Computed values

transition-state theory on r2SCAN+rVV10 (no better than guessing on published processes) predicts that the initial uptake of HfCl4 after the inhibitor dichlorodimethylsilane (100 Pa; a layer with a one-molecule gap in each cell wherever it stays) on bare W(110) versus amorphous Si3N4 with 4.3 NH2 and 4.3 NH per nm² (precursor at 10 Pa) (remark: this method missed its lab check on sticking probabilities; first steps on ideal surfaces, not a film's selectivity; one patch of a glass that a learned potential made; the slab has a lower form; this approach missed its lab check on selectivity; uptake on Si3N4 is rough; uptake on W(110) may be too high) has a lg of the substrate-to-substrate uptake rate ratio, W(110) divided by Si3N4, T = 150 °C of 0.0 and a lg of the substrate-to-substrate uptake rate ratio, W(110) divided by Si3N4, T = 350 °C of 1.6.